Computed values

## FePt2 (I4/mmm)
DFT (r2SCAN) results
bulk modulus: 234 GPa

## CaAl4SnSi4O16 (P-3)
r2SCAN+rVV10 results
bulk modulus: 107 GPa

## K5LiIn2NHS5 (P1)
r2SCAN+rVV10 results
bulk modulus: 22 GPa

## BaLaCuZnSi2 (P3m1)
DFT (r2SCAN) results
bulk modulus: 63 GPa

## Nb2Co2Sn (P4/mbm)
DFT (r2SCAN) results
bulk modulus: 177 GPa

## K2CuVSe4 (Fddd)
DFT (r2SCAN) results
bulk modulus: 20 GPa

## Hf3Zr3Si3P2Se (Cmcm)
DFT (r2SCAN) results
bulk modulus: 115 GPa

## La3Zn3As3N2 (Pmmn)
r2SCAN+rVV10 results
bulk modulus: 72 GPa

## ScTi5N4 (P-1)
DFT (r2SCAN) results
bulk modulus: 196 GPa

## Y3GaS6 (Cmc21)
DFT (r2SCAN) results
bulk modulus: 69 GPa

## Ni2Th7O12 (P-3m1)
DFT (r2SCAN) results
bulk modulus: 179 GPa

## Cs2Ba2Ca3H8S2 (I4/mmm)
DFT (r2SCAN) results
bulk modulus: 31 GPa

## Ca2RuO4 (P21/c)
DFT (r2SCAN) results
bulk modulus: 139 GPa

## half-Heusler HfIrAs
DFT (r2SCAN) results
bulk modulus: 175 GPa

## CuTh2Nb3O12 (C2/c)
DFT (r2SCAN) results
bulk modulus: 107 GPa

## Pb4ZrTiO12 (Cmmm)
r2SCAN+rVV10 results
bulk modulus: 174 GPa

## Er3Zn4Si4 (C2/m)
DFT (PBEsol) results
bulk modulus: 88 GPa

## Na4Fe5Ge4Si3O24 (P1)
r2SCAN+U results
bulk modulus: 97 GPa

## MnF2 (Fm-3m)
DFT (r2SCAN) results
bulk modulus: 118 GPa
expt.: MnF2 (P42/mnm): bulk modulus = 88.3 GPa (ultrasonics)

## Hf9Ta7N24 (P-1)
DFT (r2SCAN) results
bulk modulus: 256 GPa

## Pd5Ge2 (C2/c)
DFT (r2SCAN) results
bulk modulus: 144 GPa

## Y7AlTcSi7O28 (P1)
DFT (r2SCAN) results
bulk modulus: 109 GPa

## VNi (P4/mmm)
DFT (r2SCAN) results
bulk modulus: 225 GPa

## Co2Ni2Pt5 (P4/mmm)
DFT (r2SCAN) results
bulk modulus: 226 GPa

## NaCaHO (Cm)
r2SCAN+rVV10 results
bulk modulus: 56 GPa

## Sm2RhCu (P21/m)
DFT (r2SCAN) results
bulk modulus: 78 GPa

## ScVGa4 (I-4m2)
DFT (r2SCAN) results
bulk modulus: 88 GPa

## VBO4 (I-4)
DFT (PBEsol) results
bulk modulus: 17 GPa

## ScIn5Al6O18 (Cm)
DFT (r2SCAN) results
bulk modulus: 164 GPa

## MgIn2(P2S6)2 (P2)
r2SCAN+rVV10 results
bulk modulus: 28 GPa

## BeAl2ThN4 (I-42m)
DFT (r2SCAN) results
bulk modulus: 152 GPa

## verneite (Na2Ca3Al2F14)
DFT (r2SCAN) results
bulk modulus: 62 GPa